Relaxed structures from a DFT study of Cr on Si's site at the Si core of the 90° Shockley partial in SiC (F-43m)

They can include metastable forms and reference structures, such as a clean host or a free molecule. Learned potentials proposed many of the starting structures, and made any amorphous part.

The defect in the dipole's cell (C288CrSi287, net moment 2 μB), relaxed in r2SCAN:
576
Lattice="15.0888 -15.1411 0.0158 16.9147 15.1411 -0.0209 0 0 12.3218" pbc="T T T"
Si 17.453 -12.283 0.011
C 12.054 -10.416 0.01
Si 13.836 -9.779 0.009
C 8.445 -7.88 0.017
C 13.825 -7.884 0.007
Si 15.61 -7.255 0.006
C 15.648 -5.364 0.005
C 20.928 -5.382 0.006
Si 22.701 -4.787 0.022
Si 6.61 -4.679 0.011
Si 17.435 -4.734 0.003
C 22.754 -2.901 0.023
C 27.844 -2.918 0.007
C 6.474 -2.788 0.007
C 12.212 -2.826 0.002
C 17.543 -2.845 0.001
Si 2.869 -2.192 0.011
Si 14.045 -2.2 0.003
C 2.607 -0.305 0.031
C 14.297 -0.315 0.004
Si 0.804 0.322 0.004
Si 6.012 0.385 0.014
C 16.278 2.211 -0.002
C 27.266 2.157 0.005
Si 18.08 2.844 -0.006
Si 29.042 2.829 -0.007
Si 12.821 2.894 -0.001
C 18.154 4.735 0
C 23.549 4.684 0.028
C 12.865 4.76 0.005
Si 25.352 5.332 0.004
Si 14.628 5.376 0.002
Si 19.95 5.357 0.004
C 9.339 7.239 -0.003
C 14.635 7.253 0.005
C 19.968 7.256 0.002
Si 11.103 7.849 0.019
Si 16.4 7.887 -0.001
Si 21.758 7.892 0.007
C 11.081 9.713 0.047
C 16.362 9.774 -0.004
C 21.734 9.796 -0.003
Si 12.827 10.354 0.005
Si 18.126 10.41 -0.007
C 18.026 12.299 -0.015
Si 14.469 12.907 -0.018
Si 10.91 0.487 0.133
Si 23.544 2.757 0.065
Si 24.523 -2.324 0.17
C 25.056 -0.5 0.606
Si 8.798 0.486 1.156
C 26.589 -0.494 1.316
C 13.05 -12.936 1.546
C 14.737 -10.406 1.549
C 20.027 -10.362 1.532
Si 16.505 -9.771 1.547
C 11.133 -7.89 1.548
C 16.492 -7.884 1.545
C 21.776 -7.883 1.537
Si 12.932 -7.256 1.548
Si 23.546 -7.295 1.55
Si 18.262 -7.25 1.544
C 12.971 -5.355 1.549
C 18.294 -5.369 1.543
C 7.555 -5.293 1.547
Si 20.069 -4.753 1.545
Si 9.38 -4.676 1.513
Si 14.777 -4.73 1.547
C 20.152 -2.869 1.54
C 9.477 -2.766 1.495
C 14.888 -2.838 1.549
Si 11.364 -2.158 1.536
Si 16.702 -2.204 1.54
C 22.172 -0.381 1.489
C 16.939 -0.318 1.526
Si 18.763 0.312 1.498
Si 30.17 0.311 1.511
C 3.253 2.232 1.534
C 13.647 2.218 1.54
C 18.961 2.2 1.528
C 8.447 2.311 1.464
Si 15.425 2.849 1.54
Si 20.795 2.806 1.533
Si 4.973 2.911 1.518
Si 10.197 2.94 1.524
C 15.495 4.736 1.542
C 20.847 4.711 1.542
C 26.244 4.667 1.539
C 10.218 4.79 1.537
Si 6.695 5.401 1.507
Si 11.987 5.377 1.544
Si 17.274 5.369 1.54
C 17.29 7.26 1.54
C 22.668 7.255 1.549
Si 13.747 7.871 1.547
Si 19.071 7.893 1.54
C 13.713 9.748 1.548
C 19.04 9.789 1.535
Si 15.461 10.394 1.536
Si 20.821 10.436 1.535
C 15.368 12.28 1.524
Si 17.106 12.93 1.524
C 16.883 14.821 1.518
Si 14.811 -12.296 1.55
Si 11.132 -9.806 1.552
Si 7.546 -7.228 1.559
C 23.543 -5.447 1.558
Si 25.292 -4.839 1.625
C 3.814 -2.809 1.56
Si 21.926 -2.272 1.553
Si 26.965 -2.33 1.555
Si 5.598 -2.13 1.571
C 11.756 -0.301 1.589
C 5.316 -0.247 1.615
Si 3.468 0.347 1.566
Si 13.501 0.327 1.558
Si 26.268 2.728 1.552
Si 22.654 5.331 1.567
C 11.988 7.241 1.556
C 25.263 -2.996 1.714
C 24.383 2.108 1.656
Si 23.92 0.232 1.869
C 9.091 -0.281 2.892
Si 8.61 -2.109 3.022
C 29.275 -0.337 3.011
Si 21.341 0.269 3.018
Si 27.4 0.264 2.963
Si 7.576 2.944 3.013
C 7.579 4.799 3.041
C 15.711 -12.926 3.089
Si 17.46 -12.285 3.093
C 12.051 -10.424 3.089
C 17.393 -10.401 3.087
Si 13.834 -9.784 3.088
Si 19.147 -9.758 3.082
C 8.443 -7.883 3.096
C 13.825 -7.889 3.087
C 19.131 -7.886 3.083
Si 15.609 -7.257 3.085
Si 20.896 -7.274 3.08
Si 10.241 -7.238 3.087
C 15.649 -5.367 3.085
C 20.905 -5.417 3.084
C 10.266 -5.315 3.079
Si 22.671 -4.846 3.092
Si 12.089 -4.708 3.09
Si 17.435 -4.735 3.083
Si 6.654 -4.633 3.092
C 22.677 -3.02 3.089
C 27.847 -2.904 3.102
C 12.185 -2.809 3.105
C 17.54 -2.848 3.081
C 6.648 -2.664 3.089
Si 2.86 -2.196 3.091
Si 14.036 -2.193 3.094
Si 19.329 -2.223 3.077
C 2.615 -0.306 3.089
C 14.299 -0.309 3.111
C 19.548 -0.335 3.056
Si 0.817 0.323 3.071
Si 10.863 0.345 3.09
Si 16.106 0.324 3.085
C 11.014 2.235 3.059
C 16.285 2.212 3.078
C 21.658 2.158 3.096
C 27.242 2.163 3.065
C 5.818 2.355 3.067
Si 18.087 2.841 3.073
Si 29.031 2.818 3.061
Si 12.788 2.853 3.075
C 12.845 4.733 3.083
C 18.159 4.736 3.078
C 23.546 4.683 3.128
Si 25.352 5.329 3.086
Si 9.341 5.397 3.072
Si 14.617 5.362 3.081
Si 19.957 5.36 3.082
C 14.628 7.243 3.085
C 9.338 7.25 3.082
C 19.977 7.266 3.08
Si 11.107 7.845 3.102
Si 16.395 7.882 3.08
Si 21.772 7.908 3.084
C 11.09 9.698 3.129
C 16.359 9.769 3.076
C 21.764 9.832 3.075
Si 12.826 10.357 3.094
Si 18.123 10.407 3.073
C 18.02 12.296 3.066
Si 14.463 12.916 3.056
Si 6.006 0.505 3.213
Si 23.532 2.758 3.185
Si 24.358 -2.348 3.267
C 23.845 -0.514 3.731
Si 8.102 0.507 4.248
C 22.306 -0.502 4.404
C 26.732 -0.381 4.548
C 8.436 2.318 4.548
C 13.036 -12.94 4.622
Si 14.806 -12.301 4.628
C 14.733 -10.411 4.629
C 20.027 -10.362 4.63
Si 11.15 -9.784 4.63
Si 16.502 -9.774 4.627
C 11.143 -7.878 4.626
C 16.489 -7.888 4.626
C 21.778 -7.881 4.62
Si 12.938 -7.251 4.626
Si 18.259 -7.254 4.623
Si 23.547 -7.285 4.637
Si 7.545 -7.23 4.636
C 12.977 -5.355 4.624
C 18.289 -5.376 4.624
C 23.545 -5.43 4.644
C 7.551 -5.299 4.632
Si 20.063 -4.767 4.623
Si 9.368 -4.666 4.625
Si 14.78 -4.731 4.625
C 20.138 -2.893 4.62
C 3.806 -2.83 4.623
C 14.894 -2.842 4.626
C 9.407 -2.737 4.625
Si 21.908 -2.329 4.611
Si 26.959 -2.273 4.632
Si 16.704 -2.205 4.622
Si 5.575 -2.143 4.628
C 16.941 -0.319 4.621
Si 3.414 0.336 4.646
Si 13.437 0.339 4.647
Si 18.743 0.315 4.603
Si 30.15 0.308 4.57
C 3.251 2.23 4.621
C 13.635 2.22 4.62
C 18.949 2.205 4.617
Si 15.422 2.846 4.617
Si 20.775 2.82 4.621
Si 26.338 2.807 4.637
Si 4.975 2.911 4.619
Si 10.192 2.899 4.597
C 15.492 4.734 4.621
C 20.839 4.721 4.627
C 26.279 4.711 4.622
C 10.214 4.765 4.608
Si 22.647 5.342 4.649
Si 6.698 5.399 4.592
Si 11.982 5.368 4.625
Si 17.274 5.365 4.619
C 11.986 7.234 4.638
C 17.289 7.256 4.619
C 22.665 7.261 4.63
Si 13.747 7.866 4.627
Si 19.07 7.887 4.62
C 13.715 9.74 4.627
C 19.037 9.781 4.613
Si 15.461 10.395 4.615
Si 20.815 10.424 4.613
C 15.367 12.285 4.602
Si 17.106 12.931 4.602
C 16.884 14.824 4.584
Si 25.301 -4.828 4.683
C 25.278 -2.976 4.739
Si 11.302 -2.156 4.652
C 5.159 -0.281 4.68
C 11.575 -0.271 4.693
C 24.556 2.142 4.741
Si 24.988 0.258 4.954
C 7.822 -0.285 5.96
Si 21.514 0.26 6.048
Si 8.319 -2.138 6.094
C 19.636 -0.338 6.102
C 29.358 -0.34 6.126
Si 27.565 0.263 6.081
C 21.69 2.159 6.137
C 5.871 2.257 6.144
Si 7.586 2.932 6.1
C 7.577 4.788 6.127
Si 9.343 5.385 6.147
C 18.028 12.299 6.146
Si 14.468 12.907 6.143
C 15.706 -12.927 6.17
Si 17.455 -12.284 6.171
C 12.054 -10.417 6.171
C 17.393 -10.397 6.168
Si 13.837 -9.78 6.17
Si 19.146 -9.742 6.162
C 8.444 -7.88 6.178
C 13.826 -7.885 6.168
C 19.137 -7.869 6.163
Si 15.61 -7.255 6.167
Si 20.907 -7.255 6.161
Si 10.244 -7.242 6.165
C 15.649 -5.365 6.166
C 20.929 -5.382 6.166
C 10.276 -5.33 6.152
Si 22.701 -4.788 6.183
Si 6.601 -4.693 6.172
Si 12.095 -4.717 6.163
Si 17.436 -4.734 6.164
C 22.754 -2.901 6.184
C 27.844 -2.918 6.168
C 6.524 -2.803 6.167
C 12.201 -2.826 6.162
C 17.544 -2.845 6.161
Si 2.873 -2.194 6.171
Si 14.04 -2.199 6.163
Si 19.341 -2.221 6.153
C 2.61 -0.308 6.191
C 14.295 -0.315 6.164
Si 0.806 0.321 6.164
Si 16.094 0.323 6.152
Si 6.046 0.362 6.176
C 16.278 2.211 6.159
C 27.266 2.157 6.166
C 11.07 2.344 6.153
Si 18.08 2.843 6.155
Si 23.544 2.757 6.226
Si 29.042 2.828 6.154
Si 12.823 2.897 6.16
C 18.153 4.734 6.161
C 23.549 4.684 6.189
C 12.866 4.763 6.166
Si 25.351 5.332 6.165
Si 14.629 5.377 6.163
Si 19.95 5.356 6.165
C 9.34 7.24 6.157
C 14.636 7.254 6.166
C 19.967 7.254 6.163
Si 11.104 7.85 6.18
Si 16.4 7.888 6.16
Si 21.756 7.89 6.167
C 11.081 9.713 6.208
C 16.362 9.774 6.156
C 21.731 9.791 6.157
Si 12.827 10.354 6.166
Si 18.127 10.409 6.153
Si 24.523 -2.324 6.331
Si 10.914 0.498 6.298
C 25.056 -0.5 6.767
Si 8.812 0.503 7.325
C 26.589 -0.494 7.477
C 9.413 -2.733 7.607
C 22.172 -0.381 7.65
C 8.447 2.317 7.625
C 13.05 -12.936 7.707
Si 14.812 -12.296 7.71
C 14.737 -10.407 7.709
C 20.029 -10.365 7.69
Si 11.132 -9.806 7.712
Si 16.505 -9.771 7.707
C 11.133 -7.89 7.707
C 16.492 -7.885 7.706
C 21.776 -7.883 7.698
Si 12.933 -7.256 7.708
Si 23.546 -7.295 7.711
Si 7.546 -7.229 7.72
Si 18.262 -7.25 7.704
C 12.972 -5.355 7.707
C 18.295 -5.369 7.704
C 23.543 -5.447 7.719
C 7.551 -5.294 7.709
Si 20.069 -4.754 7.706
Si 9.371 -4.662 7.67
Si 14.777 -4.731 7.706
C 20.153 -2.869 7.7
C 3.823 -2.811 7.716
C 14.888 -2.838 7.706
Si 21.926 -2.272 7.714
Si 26.965 -2.33 7.716
Si 11.345 -2.153 7.688
Si 16.703 -2.204 7.699
Si 5.609 -2.142 7.729
C 16.939 -0.318 7.686
Si 3.474 0.345 7.722
Si 13.502 0.327 7.72
Si 18.763 0.312 7.659
Si 30.17 0.311 7.671
C 3.257 2.23 7.693
C 13.647 2.219 7.702
C 18.961 2.2 7.689
Si 26.268 2.728 7.713
Si 15.425 2.85 7.701
Si 20.795 2.806 7.694
Si 4.978 2.906 7.675
Si 10.198 2.945 7.685
C 15.495 4.736 7.703
C 20.846 4.711 7.703
C 26.244 4.667 7.7
C 10.218 4.793 7.699
Si 22.654 5.331 7.728
Si 6.695 5.401 7.667
Si 11.988 5.379 7.705
Si 17.275 5.369 7.701
C 11.988 7.242 7.717
C 17.29 7.26 7.702
C 22.668 7.255 7.71
Si 13.747 7.872 7.708
Si 19.071 7.892 7.701
C 13.713 9.748 7.709
C 19.04 9.788 7.697
Si 15.461 10.394 7.697
Si 20.821 10.433 7.696
C 15.368 12.28 7.684
Si 17.106 12.93 7.683
C 16.882 14.821 7.678
Si 25.292 -4.839 7.786
C 5.329 -0.256 7.77
C 11.757 -0.301 7.751
C 24.383 2.108 7.817
C 25.263 -2.996 7.875
Si 23.92 0.232 8.03
C 9.089 -0.276 9.057
Si 27.4 0.264 9.124
C 15.711 -12.926 9.249
C 12.051 -10.424 9.249
C 17.393 -10.401 9.246
Si 13.834 -9.784 9.248
Si 19.147 -9.758 9.24
C 13.825 -7.888 9.247
C 19.131 -7.886 9.243
Si 15.61 -7.257 9.246
Si 20.896 -7.274 9.241
Si 10.24 -7.236 9.244
C 15.649 -5.367 9.245
C 20.905 -5.417 9.246
C 10.265 -5.311 9.228
Si 12.089 -4.707 9.246
Si 17.435 -4.735 9.244
C 17.54 -2.847 9.24
Si 2.861 -2.196 9.247
Si 14.037 -2.192 9.248
Si 19.329 -2.223 9.238
Si 8.606 -2.102 9.182
C 2.614 -0.305 9.244
C 19.548 -0.335 9.217
C 29.276 -0.337 9.171
Si 0.816 0.323 9.229
Si 16.108 0.324 9.246
Si 21.341 0.269 9.179
C 11.014 2.235 9.221
C 16.286 2.212 9.238
C 27.242 2.163 9.225
C 5.817 2.356 9.227
Si 18.087 2.842 9.234
Si 29.031 2.818 9.221
Si 7.574 2.947 9.173
Si 12.789 2.853 9.237
C 12.845 4.734 9.244
C 18.159 4.736 9.239
C 7.578 4.801 9.202
Si 25.352 5.329 9.248
Si 9.341 5.397 9.234
Si 14.618 5.362 9.243
Si 19.957 5.36 9.243
C 14.628 7.244 9.246
C 9.338 7.251 9.243
C 19.977 7.266 9.241
Si 16.395 7.882 9.241
Si 21.772 7.908 9.246
C 16.359 9.77 9.237
C 21.764 9.833 9.237
Si 18.123 10.407 9.234
C 18.021 12.296 9.224
Si 14.463 12.916 9.216
Si 17.46 -12.284 9.251
C 8.443 -7.883 9.257
Si 22.671 -4.846 9.253
Si 6.654 -4.632 9.256
C 22.677 -3.02 9.25
C 27.847 -2.904 9.263
C 12.185 -2.809 9.25
C 6.647 -2.663 9.255
C 14.301 -0.309 9.271
Si 10.864 0.345 9.253
C 21.658 2.158 9.257
Si 23.532 2.758 9.346
C 23.546 4.683 9.289
Si 11.107 7.845 9.263
C 11.09 9.698 9.29
Si 12.826 10.357 9.255
Si 24.358 -2.348 9.428
Si 6 0.506 9.369
C 23.845 -0.514 9.892
Si 8.087 0.511 10.403
C 22.306 -0.502 10.565
C 9.463 -2.758 10.74
C 26.733 -0.381 10.709
Si 30.15 0.308 10.731
C 8.433 2.321 10.708
C 16.884 14.824 10.744
C 13.036 -12.939 10.783
Si 14.805 -12.301 10.788
C 14.733 -10.41 10.789
C 20.025 -10.359 10.789
Si 11.15 -9.783 10.79
Si 16.502 -9.774 10.787
C 11.143 -7.877 10.783
C 16.489 -7.887 10.787
C 21.778 -7.881 10.782
Si 12.938 -7.251 10.786
Si 18.259 -7.254 10.783
Si 23.547 -7.285 10.798
Si 7.545 -7.23 10.798
C 12.977 -5.354 10.782
C 18.289 -5.375 10.785
C 23.545 -5.43 10.805
C 7.553 -5.296 10.794
Si 20.062 -4.767 10.784
Si 25.301 -4.828 10.844
Si 9.374 -4.676 10.785
Si 14.78 -4.731 10.784
C 20.138 -2.893 10.781
C 3.798 -2.826 10.78
C 14.894 -2.842 10.784
Si 21.908 -2.329 10.772
Si 26.959 -2.273 10.793
Si 11.326 -2.157 10.806
Si 16.704 -2.204 10.781
Si 5.566 -2.129 10.788
C 5.145 -0.271 10.834
C 16.942 -0.318 10.782
Si 3.404 0.34 10.803
Si 13.441 0.339 10.807
Si 18.744 0.315 10.763
C 3.246 2.233 10.781
C 13.636 2.22 10.781
C 18.949 2.206 10.778
Si 15.423 2.846 10.778
Si 20.775 2.821 10.782
Si 26.338 2.807 10.798
Si 4.969 2.917 10.778
Si 10.191 2.897 10.759
C 15.493 4.734 10.782
C 20.84 4.722 10.788
C 26.279 4.711 10.783
C 10.214 4.764 10.77
Si 22.647 5.343 10.81
Si 6.697 5.4 10.754
Si 11.982 5.367 10.787
Si 17.274 5.365 10.78
C 11.986 7.233 10.799
C 17.289 7.256 10.781
C 22.665 7.262 10.791
Si 13.746 7.865 10.788
Si 19.07 7.888 10.781
C 13.715 9.74 10.788
C 19.037 9.782 10.774
Si 15.461 10.395 10.776
Si 20.815 10.427 10.775
C 15.367 12.285 10.763
Si 17.107 12.932 10.762
C 25.278 -2.975 10.9
C 11.585 -0.272 10.852
C 24.557 2.142 10.902
Si 24.988 0.259 11.115
C 7.758 -0.237 12.118
Si 21.514 0.26 12.209
Si 27.566 0.263 12.242
C 15.704 -12.926 12.331
C 17.392 -10.396 12.329
Si 19.145 -9.74 12.323
C 19.136 -7.868 12.324
Si 20.906 -7.255 12.322
Si 10.246 -7.245 12.326
C 10.281 -5.337 12.313
Si 12.098 -4.718 12.324
Si 19.34 -2.221 12.314
Cr 8.362 -2.131 12.263
C 19.636 -0.338 12.263
C 29.359 -0.34 12.287
Si 16.096 0.323 12.313
C 21.69 2.159 12.298
C 5.856 2.273 12.305
C 11.067 2.336 12.314
Si 7.58 2.93 12.263
C 7.576 4.787 12.289
Si 9.342 5.384 12.308
